{"formula": "C2N4O4S3", "sg": "C2/c", "case": "at 1.5 GPa", "xc": "r2SCAN+rVV10", "hole effective mass (harmonic mean over directions) [m_e]": 2.436}
{"formula": "AgYS2", "sg": "C2/m", "xc": "r2SCAN meta-GGA", "hole effective mass (harmonic mean over directions) [m_e]": 0.480, "Hill shear modulus [GPa]": 19.52, "Hill Young's modulus EH [GPa]": 52.36, "Poisson's ratio from the Hill-averaged bulk and shear moduli": 0.341, "vL (polycrystal) [km s⁻¹]": 4.176}
{"formula": "RaAg2SiS4", "sg": "I222", "case": "+2.4% shear strain between [010] and [001]", "xc": "DFT (PBEsol)", "hole effective mass (harmonic mean over directions) [m_e]": 0.417, "strain energy per atom [meV atom⁻¹]": 0.503, "shearing stress (τ) [GPa]": 0.291}
{"formula": "α-sodium monouranate", "case": "strained +4.5% in shear between [010] and [100]", "xc": "DFT-LDA", "hole effective mass (harmonic mean over directions) [m_e]": 3.498, "strain energy per atom [meV atom⁻¹]": 2.475, "shearing stress (τ) [GPa]": 1.347}
{"formula": "Al2Ca2Te5", "sg": "P-3m1", "xc": "optB88-vdW", "hole effective mass (harmonic mean over directions) [m_e]": 0.456}
{"formula": "ordered GaSe0.5S0.5", "sg": "P21/m", "xc": "DFT-LDA", "hole effective mass (harmonic mean over directions) [m_e]": 0.272}
{"formula": "ZrS2", "sg": "P63mc", "case": "+1% biaxial strain in the (0001) plane, other dimensions held", "xc": "r2SCAN+D3(BJ)", "hole effective mass (harmonic mean over directions) [m_e]": 0.877, "strain energy per atom [meV atom⁻¹]": 2.254, "mean in-plane stress σ∥ (positive = tensile) [GPa]": 1.644}
{"formula": "ordered Cd0.6Zn0.4Se0.4Te0.6", "sg": "R3m", "xc": "DFT (PBEsol)", "hole effective mass (harmonic mean over directions) [m_e]": 0.169}